DFT results

Tl3Sr4Li in R-3m, #166 by r2SCAN => states at the Fermi level per eV per atom of its element (Sr 4d) 0.40, states at the Fermi level per eV per atom of its element (Tl 6s) 0.019, states at the Fermi level per eV per atom of its element (Tl 6p) 0.63
Ba2CuGa3Al4 in P-4m2 by r2SCAN => states at the Fermi level per eV per atom of its element (Ba 5d) 0.42, states at the Fermi level per eV per atom of its element (Cu 3d) 0.11, states at the Fermi level per eV per atom of its element (Ga 4s) 0.017, states at the Fermi level per eV per atom of its element (Ga 4p) 0.26, states at the Fermi level per eV per atom of its element (Al 3p) 0.30
MgAu2Bi in P4/mmm by r2SCAN => states at the Fermi level per eV per atom of its element (Au 5d) 0.055, states at the Fermi level per eV per atom of its element (Bi 6s) 0.025, states at the Fermi level per eV per atom of its element (Bi 6p) 0.46
CaLa2Co9 in R-3m by r2SCAN => states at the Fermi level per eV per atom of its element (Ca 3d) 0.22, states at the Fermi level per eV per atom of its element (La 5d) 0.41, states at the Fermi level per eV per atom of its element (La 4f) 0.070, states at the Fermi level per eV per atom of its element (Co 3d) 0.67